Computed values

Q: What does DFT-r2SCAN give for a neutral oxygen vacancy (site 1 of 3) in CaPbHf2O6 (No. 44) (40-atom supercell, referenced to the pure elements)?
A: The E_f is 6.39 eV.

Task: estimate the DFT-PBEsol result for the neutral hydrogen interstitial in RuNiAl12 (No. 38) (28-atom supercell, referenced to the pure elements).
Answer: E_f 0.57 eV

Q: What does MACE-MPA-0 (machine-learned potential) give for a neutral zinc vacancy (site 3 of 3) in Mg3CdZn3O7 (No. 160) (42-atom supercell, referenced to the pure elements)?
A: The E_f is 5.04 eV.

Task: estimate the PET-OMat-S (machine-learned potential) result for a neutral Cs vacancy in Cs2ZnSi (Cmcm) (32-atom cell, from the pure elements).
Answer: E_f 0.32 eV

Task: estimate the DFT-PBEsol result for neutral antisite zinc on the germanium sublattice in Ru4Zn2SnGe (No. 123) (32-atom supercell, referenced to the pure elements).
Answer: E_f 1.23 eV

Task: estimate the r2SCAN+SOC result for a neutral calcium vacancy in CaAgBi (No. 36) (24-atom supercell, referenced to the pure elements) (remark: doubtful: it includes the strain energy of another functional's geometry).
Answer: E_f 2.42 eV

Task: estimate the optB88-vdW result for neutral antisite germanium on the selenium sublattice in Ge2SeTe (No. 160) (28-atom supercell, referenced to the pure elements) (remark: doubtful: it includes the strain energy of another functional's geometry).
Answer: E_f 1.82 eV

Task: estimate the DFT-PBEsol result for a neutral niobium vacancy (site 4 of 4) in TaNb7N5 (No. 38) (26-atom supercell, referenced to the pure elements).
Answer: E_f 2.61 eV

Task: estimate the SevenNet-l3i5 (machine-learned potential) result for a neutral oxygen vacancy (4-fold site) in Sc6BiO12 (No. 148) (38-atom supercell, referenced to the pure elements).
Answer: E_f 0.48 eV

Q: What does PET-OMat-S (machine-learned potential) give for neutral antisite molybdenum on the silicon sublattice in MoRu2Si (No. 123) (32-atom supercell, referenced to the pure elements)?
A: The E_f is 1.98 eV.

Task: estimate the vdW-DF3-opt1 result for neutral antisite aluminum on the tantalum sublattice (site 2 of 2) in Ta2MoAlN2 (No. 11) (24-atom supercell, referenced to the pure elements) (remark: doubtful: it includes the strain energy of another functional's geometry).
Answer: E_f 0.19 eV

Q: What does rev-vdW-DF2 give for neutral antisite silicon on the gallium sublattice in BaCaGa2Si2 (No. 194) (36-atom supercell, referenced to the pure elements) (remark: doubtful: it includes the strain energy of another functional's geometry)?
A: The E_f is 0.22 eV.

Task: estimate the DFT-r2SCAN result for a neutral germanium vacancy in Ti2GeN (No. 166) (28-atom supercell, referenced to the pure elements).
Answer: E_f 1.17 eV

Q: What does r2SCAN+D3(BJ) give for a neutral Ga-on-As antisite (site 3 of 3) in GaAl5P3As3 (Pm) (24-atom cell, from the pure elements) (remark: doubtful: it includes the strain energy of another functional's geometry)?
A: The E_f is 3.35 eV.

Q: What does DFT (LDA) give for a neutral silicon vacancy (site 8 of 8) in GeSi11 (No. 42) (36-atom simulation cell, Ge-rich chemical potentials) (remark: doubtful: it includes the strain energy of another functional's geometry)?
A: The E_f is 3.56 eV.

Task: estimate the DFT (LDA) result for the neutral nitrogen interstitial in HfTa4Nb2C7 (No. 12) (28-atom supercell, referenced to the pure elements) (remark: doubtful: it includes the strain energy of another functional's geometry).
Answer: E_f 2.15 eV

Q: What does DFT (LDA) give for a neutral titanium vacancy in Ti3Co2Al3 (No. 189) (24-atom supercell, referenced to the pure elements) (remark: doubtful: it includes the strain energy of another functional's geometry)?
A: The E_f is 3.65 eV.

Q: What does DFT-PBEsol give for neutral antisite mercury on the zinc sublattice (site 4 of 4) in Hg2Zn4STe5 (No. 8) (36-atom supercell, referenced to the pure elements)?
A: The E_f is 0.67 eV.

Q: What does TM give for a neutral germanium vacancy (site 2 of 2) in LaGe2NbO8 (No. 82) (60-atom supercell, referenced to the pure elements) (remark: doubtful: it includes the strain energy of another functional's geometry)?
A: The E_f is 7.93 eV.

Q: What does r2SCAN+rVV10 give for neutral antisite indium on the aluminum sublattice in InGa2Al2N5 (No. 44) (30-atom supercell, referenced to the pure elements)?
A: The E_f is 3.52 eV.

Q: What does DFT (LDA) give for a neutral Si vacancy (site 5 of 5) in Ge4Si7C (R3) (24-atom cell, from the pure elements) (remark: doubtful: it includes the strain energy of another functional's geometry)?
A: The E_f is 1.93 eV.

Task: estimate the DFT-HSE06 result for a neutral sodium vacancy (site 1 of 2) in NaMoO2 (No. 2) (32-atom supercell, referenced to the pure elements) (remark: doubtful: it includes the strain energy of another functional's geometry).
Answer: E_f 1.04 eV

Task: estimate the mBEEF result for a neutral S-on-Se antisite (site 2 of 4) in Sn4S3Se4Te (Pm) (24-atom cell, from the pure elements) (remark: doubtful: it includes the strain energy of another functional's geometry).
Answer: E_f -0.21 eV

Q: What does AM05 give for neutral antisite sulfur on the tin sublattice in TiSnS4 (No. 17) (24-atom supercell, referenced to the pure elements) (remark: doubtful: it includes the strain energy of another functional's geometry)?
A: The E_f is 1.56 eV.

Q: What does DFT-PBEsol give for a neutral potassium vacancy (9-fold site) in K3Ag2F7 (No. 68) (24-atom supercell, referenced to the pure elements)?
A: The E_f is 4.37 eV.

Q: What does DFT-r2SCAN give for neutral antisite tellurium on the gallium sublattice in In3GaTe4 (No. 65) (32-atom supercell, referenced to the pure elements)?
A: The E_f is 0.82 eV.

Task: estimate the BEEF-vdW result for a neutral nickel vacancy (site 4 of 5) in Mn3FeNi12 (No. 65) (32-atom supercell, referenced to the pure elements) (remark: doubtful: it includes the strain energy of another functional's geometry).
Answer: E_f 1.71 eV

Task: estimate the DFT-PBEsol result for a neutral palladium vacancy (11-fold site) in CaPd6As4 (No. 187) (33-atom supercell, referenced to the pure elements).
Answer: E_f 0.95 eV

Q: What does SevenNet-l3i5 (machine-learned potential) give for neutral antisite iridium on the copper sublattice in Ir2NiCu2Al3 (No. 35) (32-atom supercell, referenced to the pure elements)?
A: The E_f is 0.12 eV.

Q: What does DFT-PBEsol give for a neutral arsenic vacancy (site 2 of 7) in In4GaAl2As7 (No. 8) (42-atom supercell, referenced to the pure elements) (remark: doubtful)?
A: The E_f is 2.58 eV.

Task: estimate the DFT-HSE06 result for a neutral sulfur vacancy (next to 4 Pb and 2 Sn) in Pb3SnS4 (No. 2) (32-atom supercell, referenced to the pure elements) (remark: doubtful).
Answer: E_f 2.01 eV

Q: What does DFT-HSE06 give for neutral antisite germanium on the titanium sublattice in Ti2CGe (No. 166) (28-atom supercell, referenced to the pure elements) (remark: doubtful: it includes the strain energy of another functional's geometry)?
A: The E_f is 3.92 eV.